Calculated properties

Q: What does ωB97M-V//ωB97X-D3(BJ) give for the gas-phase protolysis Al(CH3CH(CH3)O)(CH3)(NH2) + NH3 → Al(CH3CH(CH3)O)(NH2)2 + CH4?
A: The Eckart tunneling factor at the highest transition state (100 °C) is 5, the Eckart tunneling factor at the highest transition state (200 °C) is 2.6, the Eckart tunneling factor at the highest transition state (300 °C) is 1.9 and the Eckart tunneling factor at the highest transition state (400 °C) is 1.6.

Q: What does ωB97M-V//ωB97X-D3(BJ) give for the gas-phase proton-transfer reaction SiBr<sub>2</sub>Cl<sub>2</sub> + HCl → SiBrCl<sub>3</sub> + HBr?
A: The Eckart tunneling factor at the highest transition state (100 °C) is 1.1, the Eckart tunneling factor at the highest transition state (200 °C) is 1.1, the Eckart tunneling factor at the highest transition state (300 °C) is 1 and the Eckart tunneling factor at the highest transition state (400 °C) is 1.

Task: estimate the ωB97M-V//ωB97X-D3(BJ) result for the gas-phase oxidative addition Pt(CH2CHCH2)2 + CH3OH → PtH(CH2CHCH2)2(CH3O).
Answer: Eckart tunneling factor at the highest transition state (100 °C) 2.4, Eckart tunneling factor at the highest transition state (200 °C) 1.7, Eckart tunneling factor at the highest transition state (300 °C) 1.4 and Eckart tunneling factor at the highest transition state (400 °C) 1.3

Task: estimate the ωB97M-V//ωB97X-D3(BJ) result for the gas-phase addition OsO4 + GeH4 → OsO2(GeH3O)(OH).
Answer: Eckart tunneling factor at the highest transition state (100 °C) 1.7, Eckart tunneling factor at the highest transition state (200 °C) 1.4, Eckart tunneling factor at the highest transition state (300 °C) 1.2 and Eckart tunneling factor at the highest transition state (400 °C) 1.2

Q: What does ωB97M-V//ωB97X-D3(BJ) give for the gas-phase oxidative addition Ru(C2H5)Cp(CO) + PH3 → RuH(C2H5)(PH2)Cp(CO)?
A: The Eckart tunneling factor at the highest transition state (100 °C) is 1.3, the Eckart tunneling factor at the highest transition state (200 °C) is 1.2, the Eckart tunneling factor at the highest transition state (300 °C) is 1.1 and the Eckart tunneling factor at the highest transition state (400 °C) is 1.1.

Q: What does ωB97M-V//ωB97X-D3(BJ) give for the gas-phase ligand exchange SiH2I2 + SiH2I2 → SiHI3 + SiH3I?
A: The Eckart tunneling factor at the highest transition state (100 °C) is 1, the Eckart tunneling factor at the highest transition state (200 °C) is 1, the Eckart tunneling factor at the highest transition state (300 °C) is 1 and the Eckart tunneling factor at the highest transition state (400 °C) is 1.

Task: estimate the ωB97M-V//ωB97X-D3(BJ) result for the gas-phase reaction Ru(CH2CHCH2)2(cod) + AlCl3 → Ru(CH2CHCH2)Cl(cod) + Al(CH2CHCH2)Cl2 (cod: 1,5-cyclooctadiene).
Answer: Eckart tunneling factor at the highest transition state (100 °C) 1, Eckart tunneling factor at the highest transition state (200 °C) 1, Eckart tunneling factor at the highest transition state (300 °C) 1 and Eckart tunneling factor at the highest transition state (400 °C) 1

Q: What does ωB97M-V//ωB97X-D3(BJ) (ωB97X-V for some structures) give for the metathesis reaction WH<sub>3</sub>(O)F + SiH<sub>4</sub> → WH<sub>4</sub>(O) + SiH<sub>3</sub>F in the gas phase?
A: The Eckart tunneling factor at the highest transition state (100 °C) is 1, the Eckart tunneling factor at the highest transition state (200 °C) is 1, the Eckart tunneling factor at the highest transition state (300 °C) is 1 and the Eckart tunneling factor at the highest transition state (400 °C) is 1.